Computed values

At the ωB97M-V//ωB97X-D3(BJ) level, the product-side complex on the gas-phase ligand-exchange pathway from NbH2F3 + SiH4 to NbH3F2 + SiH3F (spin multiplicity 1) (remark: not checked against measurements) shows an enthalpy at 298 K relative to the separated reactants of -34.2 kJ/mol.
According to DFT-r2SCAN, a Si dangling bond (backed by two Si and one Ge, a centre of the Pb family) near the interface of SiO2 on pseudomorphic Si0.5Ge0.5(001) with the in-plane lattice constant of Si (0.9 Å into the Si0.5Ge0.5 from interface 1, total charge 0, reaction: Si• + HCl → Si-Cl + H) (remark: one path at one site in one model; the released atom ends up bonded, not free; the products have a lower arrangement; not checked against measurements) has an energy of the final state relative to the neutral dangling bond alone and HCl in the gas of -0.03 eV.
At the DFT (LDA) level, Hf0.5Zr0.5O2:(Sc,Mo) in the polar Pca2₁ phase, on 12.5% and 6.25% of cation sites respectively (no applied stress, one quasirandom Hf13Zr13Sc4Mo2O64 supercell, single-domain homogeneous reversal, Pbcm-mediated, O crossing from one side of the cation planes to the other) (remark: the same calculation in r2SCAN+rVV10 missed its lab check; real films switch at far lower fields) shows an intrinsic coercive field from the path's steepest slope (forward) of 17.3 MV/cm and an intrinsic coercive field from the path's steepest slope (backward) of 16.5 MV/cm.
According to r2SCAN+rVV10, the etch step (*CH2)SiF3 + H2O(g) → *CH3 + SiF3(OH)(g) (H2O breaking the last Si-C back bond) on α-cristobalite SiO2(101) with 4.9 single silanols per nm² (1.63 nm² cell) has a Si-O distance at the transition state (a bond that the reaction forms) of 1.74 Å, a C-H distance at the transition state (a bond that the reaction forms) of 1.37 Å, a O-H distance at the transition state (a bond that the reaction breaks) of 1.24 Å, a Si-C distance at the transition state (a bond that the reaction breaks) of 2.17 Å and a lower bound on the transition state's imaginary frequency of 1209 cm-1.
At the r2SCAN+rVV10 level, the ligand transfer F* + B(CH3)3 → CH3* + BF(CH3)2, which hands CH3 to a top Al atom (originally bonded to 5 F) on α-AlF3(11-20) (1.39 nm² cell) (remark: not checked against measurements) shows an adsorption energy before reaction (negative if bound) of -0.75 eV, a reaction energy (from the separated reactants to the separated products) of 0.23 eV, a reaction energy (from the separated reactants to the adsorbed products, before desorption) of -0.52 eV and a desorption energy of the gaseous product of 0.75 eV.
At the level of a mean-field microkinetic model on r2SCAN+rVV10//rev-vdW-DF2 (worse than guessing on published processes), thermal ALD of ZrAl3 on the Al-terminated ZrAl3(110) surface of the D0₂₃ structure, with ZrCl4, AlCl3 and H2 as first, second and third reactants (doses: 10 Pa for 2 s then 100 Pa for 10 s then 100 Pa for 10 s, with 5 s purges) (remark: this model missed its lab check; no growth of ZrAl3; that may be false, as this functional puts deposition too far uphill) shows a net Al growth per cycle (100 °C) of 0.00 atoms/nm², a net Zr growth per cycle (100 °C) of 0.00 atoms/nm², a net Al growth per cycle (200 °C) of 0.00 atoms/nm², a net Zr growth per cycle (200 °C) of 0.00 atoms/nm², a net Al growth per cycle (300 °C) of 0.00 atoms/nm² and a net Zr growth per cycle (300 °C) of 0.00 atoms/nm².
According to PBEsol ΔSCF on HSE06+D3(BJ) geometries, a Mo atom (bonded to 5 S at 2.35 to 2.39 Å; 2.4 Å from the defect's centre; 3.0 Å into the monolayer MoS2 from the other interface) at an S vacancy (charge -1; spin moment 1 μB; 1.5 Å into the monolayer MoS2 from the interface) in a stack of monolayer MoS2 capped with amorphous SiO2 (remark: atoms' shifts narrowly missed their lab check; one small model of the interface; the mean of any spin-split line; includes a wider rearrangement of the stack; atoms move off their sites) has a core-level Mo 3d binding-energy shift (relative to the mean line inside the monolayer MoS2 without the defect) of -0.75 eV.
According to DD-RSH-CAM, a K_Al center in AlSb has a zero phonon line (electron capture at charge -1) of 0.79 eV, a relaxation energy (electron capture at charge -1) of 0.42 eV, a mean phonon energy (electron capture at charge -1) of 17 meV, a classical barrier to nonradiative capture (electron capture at charge -1) of 0.08 eV, an emission peak if radiative (electron capture at charge -1) of 0.37 eV and an emission width at 300 K (electron capture at charge -1) of 0.35 eV.
According to DFT-r2SCAN, an O atom (bonded to 2 Ga and 1 Zn; 2.88 Å from the defect) at an O vacancy holding one H (charge -1; as H on metal; the missing O was bonded to 3 Ga; nearest metals Ga at 1.5 Å, Ga at 2.0 Å, Zn at 2.7 Å, Ga at 2.8 Å and Zn at 3.4 Å) in amorphous gallium zinc oxide with an atomic Ga:Zn ratio of 2:1 (remark: not checked against measurements; a learned potential made the glass; metals trap two of the electrons; without the cell's charged background, about 0.2 eV higher per unit of positive charge; with the core hole its sign may differ) has an initial-state O 1s binding-energy shift (relative to its element's mean in the defect-free film) of -0.35 eV and an initial-state O 1s binding-energy shift (relative to the same atom without the defect) of -0.07 eV.
At the PBE0-D3(BJ)/SMD//B3LYP-D4 with no outer waters level, the aqueous conversion of [Zn(C10H8N2)(H2O)4]²⁺ (octahedral, singlet, ligand bound by 2 ring N) to [Zn(C10H8N2)(H2O)3]²⁺ (trigonal bipyramidal, singlet, ligand bound by 2 ring N) (balanced by liquid water; ligand, in any protonation state: 2,2′-bipyridine) (remark: not checked against measurements) shows a standard Gibbs energy change at 25 °C of 3.5 kJ/mol.
According to PBE0-D3(BJ)//ωB97X-D3(BJ), the bimolecular gas-phase abstraction step F + Ga(C2H5)3 → Ga(CH3CH)(C2H5)2 + HF has a reaction enthalpy at 298 K of -171.1 kJ/mol.
At the r2SCAN+rVV10 level, AsH3 adsorbed on hydroxylated monoclinic HfO2(001), with 7.6 bridging OH per nm² (coverage 0.95 per nm², intact) (remark: not checked against measurements) shows an adsorption energy (negative if bound) of -0.48 eV.
At the PBEsol on HSE06 geometries level, the Al_Zr-H_i complex in monoclinic ZrO2 (P21/c) (charge -1, spin 1/2, about C1 symmetry, nucleus: Zr with 7 O at 2.05 to 2.30 Å, 5.79 Å from the atom with the most spin) (remark: not checked against measurements; this charge is never the stable one) shows a quadrupole coupling eQVzz/h of ⁹¹Zr of -24.1 MHz.
At the HSE06 on r2SCAN geometries level, a Zn atom (bonded to 4 O; 3.70 Å from the defect) at an O vacancy holding one H (charge -1; as H on metal; the missing O was bonded to 2 In and 2 Zn; nearest metals Zn at 1.8 Å, Zn at 2.0 Å, In at 2.3 Å, In at 2.7 Å and Zn at 3.4 Å) in amorphous indium zinc oxide with an atomic In:Zn ratio of 1:5 (remark: such values missed their lab check; a learned potential made the glass; it may ionize in a larger cell; metals trap two of the electrons, and in HSE06 such forms are almost never as stable as charge +1; the sign means little, as η is near 1) shows a quadrupole coupling C_Q of ⁶⁷Zn of -21.0 MHz.
According to RPBE//rev-vdW-DF2, the reaction Rh(Cp)* → Rh* + (Cp)* on Rh(100) (remark: this method puts whole depositions too far uphill) has a reaction energy (each species adsorbed separately) of 0.15 eV.
At the r2SCAN+rVV10 level, the reaction Si-H + HCl → Si-Cl + H2 of one molecule with one Si-H bond in hydrogenated amorphous silicon, with 10% H (modelled as H12Si108) (at one 1.5 Å bond picked as typical, with the attacked Si bonded to H at 1.50, Si at 2.33, Si at 2.35 and Si at 2.48 Å, and the leaving H to 1 Si) (remark: this method missed its lab check on reaction energies; a learned potential made the glass; some cells of the glass have a lower form) shows a reaction energy (from the free gas and the empty glass, with the by-product removed to the gas, negative if favourable) of -0.46 eV.